Simulation summary

Formula, Space group, System, Functional, Remark, Result
ZrTiC, C2/m, -, DFT-r2SCAN, -, N(E) within ~0.2 eV of EF 0.642 states/eV per atom
Au4Al(010), "Cmmm, orthorhombic", 4.9 Å slab, DFT-PBEsol, doubtful, workfunction 4.9 eV
TiMoSe4, Cm, -, vdW-DF3-opt2, -, N(E) within ~0.2 eV of EF 0.616 states/eV per atom
Pd3Bi, "Pmma, orthorhombic", "P incorporated on the Bi sublattice (PBi) (site 2 of 2), 1-in-8 replacement", DFT-r2SCAN, -, N(E) within ~0.4 eV of EF 0.493 states/eV per atom
In3PSb2(010), "Cm, monoclinic", 20.1 Å slab, WC, -, ionisation energy 4.4 eV
Au5Ag4, "I4/mmm, tetragonal", -, DFT-r2SCAN, -, formation energy per atom -0.1 eV atom⁻¹
Sr2AgGa(110), "P4/mmm, tetragonal", 13.5 Å slab, PET-OMat-S (machine-learned potential), -, surface energy 0.4 J/m²
Sr2CaIn2As4, "P-1, triclinic", "neutral interstitial O atom (O_i), pure-element reservoirs, 36-atom supercell", DFT-r2SCAN, -, E_form -2.1 eV